DFT results

PBEsol gives trigonal K$_{2}$SrPbSi$_{2}$O$_{7}$ (No. 143) (on the lattice of K2SrPbGe2O7) a calculated lowest direct band-gap energy E$_{dir}$ of 3.375 eV.
WC gives orthorhombic TiSiO$_{4}$ (No. 65) a calculated lowest direct band-gap energy E$_{dir}$ of 1.087 eV.
HSE06 predicts that ZnAl4As4S (R3m) (-3.6% biaxial strain in the (0001) plane, other dimensions held) has a calculated lowest direct band-gap energy E$_{dir}$ of 2.364 eV, an orientationally averaged effective hole mass (harmonic average) of 0.343 m₀, a strain-induced change in total energy of 36.02 meV atom⁻¹ and an average in-plane normal stress (+ tensile, − compressive) of -7.702 GPa.
evGW0@r2SCAN predicts that tetragonal BeCdGeO$_{4}$ (No. 82) has a calculated lowest direct band-gap energy E$_{dir}$ of 5.181 eV.
HSE06+D3 predicts that orthorhombic Cl (No. 64) has a calculated lowest direct band-gap energy E$_{dir}$ of 4.410 eV and an energy relative to the I$\bar{4}$3m phase of -65.74 meV atom⁻¹.
evGW0@r2SCAN gives tetragonal K$_{2}$Al$_{3}$ (No. 139) a calculated lowest direct band-gap energy E$_{dir}$ of 0.938 eV.
LDA predicts that orthorhombic GeSiO$_{4}$ (No. 65) has a calculated lowest direct band-gap energy E$_{dir}$ of 3.209 eV.
GW (G0W0 from r2SCAN) gives rhombohedral RbCuF$_{6}$ (No. 148) (on the lattice of RbAuF6) a calculated lowest direct band-gap energy E$_{dir}$ of 4.349 eV.
HSE06 predicts that monoclinic Li$_{2}$Se$_{2}$BiPS$_{2}$ (No. 6) has a calculated lowest direct band-gap energy E$_{dir}$ of 0.304 eV.
PBEsol0 predicts that orthorhombic SnGe$_{6}$Si (No. 38) has a calculated lowest direct band-gap energy E$_{dir}$ of 0.770 eV.
BLYP+D3(BJ) predicts that ZnSiAs2 (Pna21) has a calculated lowest direct band-gap energy E$_{dir}$ of 1.250 eV. Experimentally, ZnSiAs2 (I-42d) has a smallest direct gap of 2.12 eV (300 K, reflectance spectra).
r2SCAN+rVV10 gives orthorhombic GaAl$_{5}$SbAs$_{5}$ (No. 25) (+1.5% shear strain between [100] and [010]) a calculated lowest direct band-gap energy E$_{dir}$ of 1.275 eV.
DD-RSH-CAM predicts that rhombohedral Cs$_{3}$Rb$_{2}$AuSbAs (No. 160) has a calculated lowest direct band-gap energy E$_{dir}$ of 1.930 eV.
HSE06+D3(BJ) gives triclinic C$_{6}$H$_{16}$Al$_{2}$Cl$_{4}$N$_{2}$ (No. 2) (at 0.5 GPa) a calculated lowest direct band-gap energy E$_{dir}$ of 7.272 eV and an orientationally averaged effective hole mass (harmonic average) of 2.583 m₀.
HSE06 predicts that trigonal SrPbO$_{2}$ (No. 164) (on the lattice of BaSrO2) has a calculated lowest direct band-gap energy E$_{dir}$ of 1.803 eV.
HSE06+D3(BJ) predicts that trigonal Hf$_{3}$SnS$_{7}$Se (No. 156) has a calculated lowest direct band-gap energy E$_{dir}$ of 2.229 eV and a median energy of optical excitations of 5.974 eV.
BEEF-vdW gives Cs3Rb2CuBiSb (R3m) a calculated lowest direct band-gap energy E$_{dir}$ of 0.780 eV.
GW (G0W0 from r2SCAN) gives triclinic C$_{22}$H$_{10}$Cl$_{4}$N$_{2}$ (No. 2) (at 6 GPa) a calculated lowest direct band-gap energy E$_{dir}$ of 2.759 eV.
mBJ gives TiSiC2 (P63mc) (+1.5% uniaxial strain along [11-20]) a calculated lowest direct band-gap energy E$_{dir}$ of 1.768 eV.
r2SCAN0 gives trigonal SiGeC$_{2}$ (No. 156) (at 2 GPa) a calculated lowest direct band-gap energy E$_{dir}$ of 5.310 eV.
r2SCAN+rVV10 gives tetragonal SrPbW$_{2}$S$_{8}$ (No. 82) a calculated lowest direct band-gap energy E$_{dir}$ of 1.443 eV.
PBE0 gives BaCu2S2 (I4/mmm) (+1.8% shear strain between [001] and [100]) a calculated lowest direct band-gap energy E$_{dir}$ of 1.539 eV. As measured, unstrained BaCu2S2 (α, Pnma) has a band gap of 2.3 eV.
MGGAC predicts that rhombohedral PbAl$_{2}$ZrO$_{6}$ (No. 155) has a calculated lowest direct band-gap energy E$_{dir}$ of 2.811 eV.
HSE06 gives hexagonal ScF$_{3}$ (No. 194) a calculated lowest direct band-gap energy E$_{dir}$ of 7.554 eV.
LDA gives alpha-GeTe (R3m) (+4.5% shear strain between [1-100] and [11-20]) (remark: doubtful: the gap is so narrow that the bands may be crossed or inverted) a calculated lowest direct band-gap energy E$_{dir}$ of 0.664 eV.
LAK predicts that rhombohedral Ga$_{4}$Al$_{3}$As$_{7}$ (No. 146) (at 6 GPa) (remark: doubtful: the result may owe much to the strain of another method's geometry) has a calculated lowest direct band-gap energy E$_{dir}$ of 2.705 eV.
HSE06 predicts that monoclinic Ge$_{4}$SeTe$_{3}$ (No. 8) (+1.8% shear strain between [010] and [001]) has a calculated lowest direct band-gap energy E$_{dir}$ of 0.661 eV, a strain-induced change in total energy of 1.391 meV atom⁻¹ and a τ of 0.904 GPa.
OFR2 predicts that orthorhombic Cs$_{2}$PdS$_{2}$ (No. 36) has a calculated lowest direct band-gap energy E$_{dir}$ of 1.407 eV.
BLYP gives tetragonal Tl$_{2}$NbO$_{3}$F (No. 107) a calculated lowest direct band-gap energy E$_{dir}$ of 2.744 eV.
LDA predicts that monoclinic C$_{6}$H$_{8}$As$_{2}$ (No. 14) has a calculated lowest direct band-gap energy E$_{dir}$ of 1.091 eV.
AM05 predicts that PbBiSe2F (P4/nmm) (on the lattice of BaBiSe2F) has a calculated lowest direct band-gap energy E$_{dir}$ of 0.909 eV.
HSE06 gives LuBiO4 (P21/c) (-0.5% uniaxial strain along [001]) a calculated lowest direct band-gap energy E$_{dir}$ of 2.434 eV.